- cubic perovskite CsCaF3 (Pm-3m), F vacancy: DD-RSH-CAM transition level above valence band (+1/0) 9.53 eV, transition level below conduction band (+1/0) 3.37 eV, transition level above valence band (0/-1) 11.34 eV, transition level below conduction band (0/-1) 1.56 eV
- titanium niobate (Cm), missing O atom (VO), position 2a, x/a = 0.54, y/b = 0, z/c = 0.55: r²SCAN with HSE06 band edges (remark: further charges may be stable; By its imaginary polar vibration the perfect crystal would distort at 0 K, and these numbers are for the undistorted form) unpaired electrons (charge +2) 0.00, unpaired electrons (charge +1) 1
- PuIBr (C2/m): r²SCAN+rVV10 calculated band gap 0.00 eV
- Ti2FeNiSb2 (R3m), (0001) surface, ending in Ti over Fe: r²SCAN work function 3.50 eV
- Zn4O(AsO4)2 (P21/c), Zn vacancy, site 4e at 0.29 0.74 0.96: r²SCAN with HSE06 band edges emission width at 300 K (electron capture at charge -1) 0.51 eV
- CdAl4Sb4S (R3m), Fe on Al's site, site 3a at 0 0 0.39, in the growth that favours it most: r²SCAN+rVV10 with HSE06 band edges formation energy with Fermi level in mid gap 1.65 eV
- aluminum orthotantalate (I4_1md), Ti on the Ta site (TiTa): r²SCAN with HSE06 band edges (remark: further charges may be stable) zero phonon line (electron capture at charge 0) 3.38 eV, relaxation energy (electron capture at charge 0) 1.45 eV, mean phonon energy (electron capture at charge 0) 61 meV, lower bound on the Huang Rhys factor (electron capture at charge 0) 23.5, classical barrier to nonradiative capture (electron capture at charge 0) 0.65 eV, emission peak if radiative (electron capture at charge 0) 1.93 eV
- Ba3Al3P5 (01-12) surface (R-3c), outermost layer Al, subsurface P and Ba, from the bulk band edges: HSE06 ionization potential 4.39 eV
- Pb2(BO3)Br (P321), N on O's site: r²SCAN with HSE06 band edges unpaired electrons (charge +1) 0.00, unpaired electrons (charge 0) 1, unpaired electrons (charge -1) 0.00
- Mn(H2PO4)2·2H2O (11-1) surface (P2_1/c), outermost layer H, subsurface half a layer of O, O, H, P, H, H2O, O, half a layer of O, H, H, O, O and O: r²SCAN+U+rVV10 surface energy 0.46 J/m²
- Si5O(PO4)6 (R-3): r²SCAN nearest neighbours (P–O) 1.51 Å, nearest neighbours (Si–O) 1.59 Å
- LaPtGe (001) surface (I4_1md), outermost layer half a layer of La, subsurface Pt: r²SCAN work function 2.52 eV
- wurtzite aluminium nitride, Ca on the Al site (CaAl): HSE06 net spin moment (charge +1) 2 μB, net spin moment (charge 0) 1 μB, net spin moment (charge -1) 0 μB
- ErCo2Si2 (101) surface (I4/mmm), outermost layer half a layer of Er, subsurface Co: r²SCAN surface energy 2.41 J/m²
- Cs2NaMnF6 (001) surface (C2/m), outermost layer half a layer of Na, subsurface Cs, from the bulk band edges: HSE06 electron affinity 2.02 eV
- AgCoPO4 (P-1): r²SCAN+U net moment 0.00 μB per atom